formula & system & functional & result \\
\hline
antipolar Pbca phase of Hf0.5Zr0.5O2 with Be substituted on 3.12% of the cation sites and 1.56% of the O sites vacant for charge compensation & clamped to the polar phase's (111) plane at -2% biaxial strain, in its own lowest orientation, one quasi-random Zr16Hf15BeO63 cell & r²SCAN+rVV10 & effective coordination number of Be 3.0; mean bond length of Be 1.578 Å; effective coordination number of Hf 6.7; mean bond length of Hf 2.117 Å; effective coordination number of Zr 6.7; mean bond length of Zr 2.136 Å \\
layered hexagonal (held flat) BeO with Zn on 25% of the cation sites & stress-free, one quasi-random Be36Zn12O48 cell & r²SCAN+rVV10 & effective coordination number of Be 3.0; mean bond length of Be 1.576 Å; effective coordination number of Zn 3.3; mean bond length of Zn 1.883 Å; effective coordination number of O 2.5; mean bond length of O 1.593 Å \\
antipolar Pbca phase of ZrO2 with Be substituted on 3.12% of the cation sites and 1.56% of the O sites vacant for charge compensation & clamped to the polar phase's (111) plane at -2% biaxial strain, in its own lowest orientation, one quasi-random Zr31BeO63 cell & r²SCAN+rVV10 & effective coordination number of Be 3.0; mean bond length of Be 1.572 Å; effective coordination number of Zr 6.7; mean bond length of Zr 2.135 Å; effective coordination number of O 3.3; mean bond length of O 2.106 Å \\